First-principles data

Compound	Space group	Case	Functional	Remark	Result
AgPt4(001)	C2/m	12.0 Å slab	DFT (r2SCAN)	-	surface energy γ 2.07 J m-2
VHf2NaF11	C2/m	neutral Vac_F (site 5 of 5), 30-atom host supercell	hybrid DFT (HSE06)	-	calculated largest energy gap near the Fermi level 5.276 eV; calculated HOMO-LUMO energy gap ΔEHL 2.196 eV; cell spin magnetic moment 7 μ_B; largest atomic spin magnetic moment 2.547 μ_B
chalcopyrite ZnGeP2	I-42d	W substituting for Ge, 1 in 10	hybrid DFT (HSE06)	-	ΔE_sub 2.15 eV
CoPt4Ni3Si8	Pm	Fe substituting for Pt (site 1 of 4), 1 in 8	rev-vdW-DF2	doubtful: it includes the strain energy of another functional's geometry	ΔE_sub 0.41 eV
Ag7AuCu	P312	-	r2SCAN+D4	doubtful: it includes the strain energy of another functional's geometry	excess enthalpy over a mechanical mixture of P-31m Au2Ag7 and P-31m Cu2Ag7 -7.299 meV atom⁻¹
SnGe2Te6	C2/c	-	DFT (r2SCAN)	-	E_form -0.03 eV per atom
Cu2Y3GdO8	Amm2	-	DFT (r2SCAN)	-	magnetic moment per atom 0.50 Bohr magnetons per atom
WNb5Ta4	Amm2	-	DFT (PBEsol)	-	K0 205 GPa